Calculated properties

formula; space group; system; method; remark; result
CsRbH2Te2; Pm; -; EV93; doubtful; electron effective mass 0.83 m₀
Mg3RhAg2; P4/mmm; -; r²SCAN; -; intrinsic resistivity at 300 K 5.5 μΩ-cm
SrPt6B2; P6/mmm; -; MS2; -; DOS near E_F (about ±0.2 eV) 0.277 states/eV per atom
NaTaN2; I-42d; -; SCAN; -; atomic volume 15.4 Å3/atom
InN (indium nitride); F-43m; (001) plane strained biaxially by -0.8%; AM05; -; lowest q = 0 optical phonon frequency ν_opt (minus sign if imaginary) 437.6 1/cm
NbIrCo2; P4/mmm; -1.6% biaxial strain in the (110) plane; r²SCAN; -; "lowest q = 0 optical phonon frequency ν_opt (minus sign if imaginary) 160.1 1/cm; electron-phonon mass enhancement parameter λ 0.221; conduction-electron mean free path at 300 K 12.86 nm"
WSTe; F-43m; -; r²SCAN; -; "theoretical density 8.387 g/cm3; average nearest-neighbor distance 2.529 Å; cell length a 10.29 Å; ⟨d⟩ from the W site to its 3 NNs 2.368 Å"
Rh3PtGa2; P2/m; (001) plane strained biaxially by +2%; r²SCAN; -; "longest Pt–X distance (X = first-shell neighbor) 2.908 Å; (001) out-of-plane strain -1.651 %"
TiGe3C4; P3m1; -; LDA; -; atomic volume 11.9 Å3/atom
Cd4Pd2GaAl; P-6m2; -; GGA-PBEsol; -; formation energy -0.35 eV atom⁻¹
Ni2AuSn; Fm-3m; -; BEEF-vdW; -; "DOS near E_F (about ±0.2 eV) 0.564 states/eV per atom; mean carrier speed at the Fermi energy 6.339 10⁵ m/s; arithmetic mean of the Voigt and Reuss shear moduli 26.02 GPa; VRH Young's modulus 73.32 GPa; elastic stiffness coefficient c11 142.5 GPa; elastic stiffness coefficient c12 129.8 GPa"
FrAuS; Cmcm; -; LDA; -; formation energy -0.74 eV atom⁻¹
Co2PtNi; I4/mmm; -; HISS; -; "DOS near E_F (about ±0.2 eV) 0.420 states/eV per atom; spin polarization near the Fermi level -55.29 %; maximum site-projected spin moment 2.461 Bohr magnetons"
YHOSe; P21/m; -1.5% biaxial strain in the (001) plane; DD-r2SCANH; -; calculated band gap 3.67 eV
Mo2O2IBr3; P1; -; rVV10; doubtful: it relaxed to a cell whose proportions differ from the given one's by over 8%; formation energy -1.25 eV atom⁻¹
HIrS2; P3m1; -; GGA-PBEsol; -; total (electronic + ionic) dielectric constant 10.9